Calculated properties

We ran HSE06 on a pair made of the Sn vacancy and interstitial H in rutile SnO2 (P4_2/mnm, no. 136) (charge -2, spin 1/2, about C1 symmetry, nucleus: Sn with 6 O at 2.05 to 2.08 Å, 4.0 Å from the atom with the most spin) (remark: the isotropic part lacks core polarization) and found that its smallest-magnitude principal value of the ¹¹⁹Sn hyperfine tensor is 18.2 MHz, its intermediate-magnitude principal component of the tin-119 hyperfine interaction is 19.1 MHz and its largest-magnitude principal value of the ¹¹⁹Sn hyperfine tensor is 19.5 MHz.